Computed values

crystal; space group; case; method; remark; result
Mg4PtSi2(11-20); #166; 6.6 Å thick film; PBEsol; -; density of states within about 0.2 eV of the Fermi level 0.439 states/eV per atom
SrZn2Al2; -; (100) film, about 8 Å thick (on the ordered crystal's own axes); OFR2; -; work function 3.65 eV
MgCdZn2Se4; #121; S_Se defect, 1 out of 16; PBEsol; -; "computed widest gap near the Fermi level 1.299 eV; computed gap between filled and empty levels 1.299 eV"
In8AlGaP6Sb4; #5; -; HSE06; -; "mean distance from Ga to its 4 nearest neighbours 2.559 Å; mean distance from Al to its 4 nearest neighbours 2.553 Å"
Tl6SBr4; #128; neutral V_S defect, 44-atom supercell, elemental reference states; HSE06; doubtful: it includes the strain energy of another functional's geometry; defect formation energy 2.38 eV
Ba5Sr4Ca4; #2; -; optB88-vdW; -; density of states within about 0.4 eV of the Fermi level 1.445 states/eV per atom
SnAsTe3; -; sheet; LDA; -; density of states within about 0.4 eV of the Fermi level 0.453 states/eV per atom
Ga3Al4P6As; R3m; neutral Al vacancy (site 4 of 4), 42-atom cell; WC; doubtful: the moment doesn't fit the electron count, so bands are partly filled on this k-mesh; "computed widest gap near the Fermi level 0.826 eV; computed gap between filled and empty levels 0.000 eV"
LaCuAlSi2(1 0 0); #119; 8.1 Å thick film; HSEsol; doubtful: it includes the strain energy of another functional's geometry; surface energy 1.23 J/m2
SrNi2Si2(1 0 1); #139; 11.2 Å thick film; HISS; -; work function 4.43 eV
YNbSi(0 0 1); #139; 15.5 Å thick film; r2SCAN; -; surface energy 0.84 J/m2
Sc2C3N6; #167; Pb_Sc defect, 1 out of 8; HSE06; -; "computed widest gap near the Fermi level 2.705 eV; computed gap between filled and empty levels 0.690 eV; net spin moment of the cell 1 μB; largest spin moment on one atom 0.186 μB"
Ba8Pt3Pd2; #12; neutral Pd_Pt defect (site 2 of 2), 26 atoms/cell; PBEsol; -; density of states within about 0.4 eV of the Fermi level 0.528 states/eV per atom
Fe2CoPt3(1 1 0); #10; 9.2 Å thick film; r2SCAN; -; work function 4.74 eV
SrZnSb2; #129; Ca_Sr defect, 1 out of 8; r2SCAN+SOC; doubtful; density of states within about 0.4 eV of the Fermi level 0.146 states/eV per atom
W2Mo3S2Se8; -; sheet; mTASK; -; ionization energy 5.31 eV
La4AsTe3; #139; Cl_Te defect (site 1 of 2), x_Cl = 8.33%; HSE06; -; density of states within about 0.4 eV of the Fermi level 0.429 states/eV per atom
Ir3Rh(1 1 1); #221; 8.8 Å thick film; MS1; doubtful: it includes the strain energy of another functional's geometry; surface energy 2.59 J/m2
Fe5Co4Ni(1 1 0); #83; 8.8 Å thick film; HSEsol; -; computed band gap 0.00 eV
MgGaAlO4; Cm; -; LDA; -; "computed widest gap near the Fermi level 3.562 eV; computed gap between filled and empty levels 3.562 eV"
Er2RuAu3Sn2; #115; -; r2SCAN; -; volume 20.7 Å³/atom
BeZnSn2As4; I-42m; (100) surface, 14.4 Å film; r2SCAN; -; electron affinity 4.43 eV
CaAu2Al; #166; -; r2SCAN; -; "lattice constant a 4.452 Å; lattice constant c 15.15 Å"
AgPd2AuO4; #10; neutral Ag_Pd defect (6-fold site), 24-atom supercell, elemental reference states; BLYP; doubtful: it includes the strain energy of another functional's geometry; defect formation energy 1.88 eV